Calculated properties

We ran PBEsol on Al substituting for Si (next to 1 Ge and 3 Si) in GeSi3 in P3m1 (1 in 27) (remark: doubtful) and found that its energy of substitution is 0.55 eV. When Mg substituting for In in AgInTe2 in R-3m (1 in 7) is calculated with LDA (remark: doubtful: it includes the strain energy of another functional's geometry), the energy of substitution is -0.56 eV. When the point defect As_Se in rock-salt lead selenide (1 of 16 replaced) is calculated with AM05, the energy of substitution is 1.62 eV. We ran r2SCAN on the point defect S_Sb in Ga3As2Sb in P3m1, #156 (1 of 4 replaced) (remark: doubtful) and found that its energy of substitution is -0.33 eV. When the point defect Li_Ge in MgGePb2N4 in I-4, #82 (1 of 4 replaced) is calculated with PET-OMat-S (machine-learned potential), the energy of substitution is 1.09 eV. When O substituting for N in WN in P63mc (1 in 18) is calculated with r2SCAN (remark: doubtful: it includes the strain energy of another functional's geometry), the energy of substitution is -1.95 eV. When the point defect Ni_Pt in Pt2Ga3 in P-3m1, #164 (1 of 12 replaced) is calculated with PBEsol, the energy of substitution is 0.61 eV. We ran MACE-MPA-0 (machine-learned potential) on Sn substituting for Ga (next to 4 P) in Ga3P2As in P3m1 (1 in 12) and found that its energy of substitution is 1.06 eV. We ran PW91 on the point defect Nb_Mo (next to 6 S) in Mo2S3Te in P3m1, #156 (1 of 8 replaced) (remark: doubtful: it includes the strain energy of another functional's geometry) and found that its energy of substitution is -1.05 eV. We ran r2SCAN on the point defect N_C (site 2 of 6) in TiSiC2 in P3m1, #156 (1 of 24 replaced) and found that its energy of substitution is -2.47 eV. We ran PET-OMat-S (machine-learned potential) on Ag substituting for Ru in RuCuAl4 in I422 (1 in 4) and found that its energy of substitution is 2.03 eV. When P substituting for As in Ag3AsO4 in P-43n (1 in 4) is calculated with PET-MAD-S 1.6 (machine-learned potential), the energy of substitution is -3.81 eV. We ran PBEsol on the point defect Sn_As (next to 1 Al and 3 Ga) in Ga2AlAs3 in Imm2, #44 ((001)-oriented, in-plane biaxial strain of +0.75%, 1 of 15 sites doped) and found that its energy of substitution is 1.68 eV. We ran PBE on Ga substituting for Zn (next to 2 S and 2 Se) in Zn3S2Se in Imm2 (1 in 15) (remark: doubtful: it includes the strain energy of another functional's geometry) and found that its energy of substitution is 1.41 eV. When Ta substituting for Mo in WMoTe4 in P-6m2 (1 in 4) is calculated with SCAN (remark: doubtful: it includes the strain energy of another functional's geometry), the energy of substitution is 0.05 eV. When the point defect Br_S (site 1 of 3) in Mo4S3Te5 in Pm, #6 (1 of 6 replaced) is calculated with rev-vdW-DF2, the energy of substitution is 1.36 eV. We ran r2SCAN on the point defect Cu_Zn in ScZnAlO4 in R3m, #160 (ε_biaxial = -3%, strain plane (0001) in the ordered-cell basis, doping level 1/4) and found that its energy of substitution is 2.62 eV. We ran PBE on the point defect Si_Ga (site 1 of 2) in defect chalcopyrite zinc thiogallate (1 of 10 replaced) and found that its energy of substitution is 2.08 eV. We ran revPBE+D3(BJ) on the point defect Ga_Sn in SnSi3C4 in P-43m, #215 (1 of 8 replaced) (remark: doubtful: it includes the strain energy of another functional's geometry) and found that its energy of substitution is 0.01 eV. We ran SCAN on Ta substituting for Sr in SrPt2 in Fd-3m (1 in 8) (remark: doubtful: it includes the strain energy of another functional's geometry) and found that its energy of substitution is 3.36 eV. When the point defect Pb_Ga in InGaN2 in I-42d, #122 (1 of 8 replaced) is calculated with PET-OMat-S (machine-learned potential), the energy of substitution is 3.06 eV. We ran SevenNet-l3i5 (machine-learned potential) on the point defect Ni_Co in HfCo2 in Fd-3m, #227 (1 of 16 replaced) and found that its energy of substitution is -0.11 eV. When the point defect P_N (site 1 of 4) in Ga2InN3 in R3, #146 (1 of 12 replaced) is calculated with r2SCAN, the energy of substitution is 0.85 eV. When the point defect Hf_Nb in hexagonal niobium diboride ((0001)-oriented, in-plane biaxial strain of +1.2%, 1 of 8 sites doped) is calculated with PBEsol, the energy of substitution is -0.90 eV.